{"compound": "Ca2CuZn3", "space_group": "R-3m", "method": "rVV10", "density of electronic states g(E) within roughly 0.2 eV on either side of the Fermi level [states/eV per atom]": 0.568}
{"compound": "Zr2AuAg", "space_group": "Cmmm", "method": "MS-PBEl", "density of electronic states g(E) within roughly 0.2 eV on either side of the Fermi level [states/eV per atom]": 1.026, "mean Fermi velocity ⟨vF⟩ [10⁵ m/s]": 5.049}
{"compound": "dicopper antimonide", "space_group": "Fm-3m", "method": "HSEsol", "density of electronic states g(E) within roughly 0.2 eV on either side of the Fermi level [states/eV per atom]": 0.295, "mean Fermi velocity ⟨vF⟩ [10⁵ m/s]": 11.53}
{"compound": "ScPtPd2", "space_group": "P4/mmm", "method": "HSE06 hybrid DFT", "density of electronic states g(E) within roughly 0.2 eV on either side of the Fermi level [states/eV per atom]": 0.449, "mean Fermi velocity ⟨vF⟩ [10⁵ m/s]": 5.337, "G_Hill [GPa]": 73.02, "polycrystalline Young's modulus (Hill) [GPa]": 191.8, "elastic stiffness c11 [GPa]": 234.8, "elastic stiffness c12 [GPa]": 155.9}
{"compound": "ZrNiSi", "space_group": "C2/m", "method": "HSE06 hybrid DFT", "density of electronic states g(E) within roughly 0.2 eV on either side of the Fermi level [states/eV per atom]": 0.488}
{"compound": "Cd3IrAu2", "space_group": "P4/mmm", "system": "at the lattice parameters of Mg3IrAu2", "method": "r2SCAN meta-GGA", "density of electronic states g(E) within roughly 0.2 eV on either side of the Fermi level [states/eV per atom]": 0.244, "orientationally averaged unscreened plasma frequency [eV]": 6.365, "Drude plasma frequency for light polarized in the basal plane [eV]": 6.531, "ħω_p,c [eV]": 6.021, "product of resistivity and electron mean free path, averaged over directions [10⁻¹⁶ Ω m²]": 12.91, "ρλ perpendicular to the c-axis [10⁻¹⁶ Ω m²]": 11.98}
{"compound": "NbRu2", "space_group": "I4/mmm", "system": "at the lattice parameters of MoRu2", "method": "GGA-PBEsol", "density of electronic states g(E) within roughly 0.2 eV on either side of the Fermi level [states/eV per atom]": 0.906, "mean Fermi velocity ⟨vF⟩ [10⁵ m/s]": 4.101, "orientationally averaged unscreened plasma frequency [eV]": 6.162, "Drude plasma frequency for light polarized in the basal plane [eV]": 6.948, "ħω_p,c [eV]": 4.168, "product of resistivity and electron mean free path, averaged over directions [10⁻¹⁶ Ω m²]": 7.029}
{"compound": "Mn5S2Te3", "space_group": "R3m", "system": "at the lattice parameters of Zn5S2Te3", "method": "GGA-PBEsol", "density of electronic states g(E) within roughly 0.2 eV on either side of the Fermi level [states/eV per atom]": 0.743, "spin polarization near the Fermi level [%]": -21.16, "largest single-site spin moment (m_max) [μ_B]": 4.116}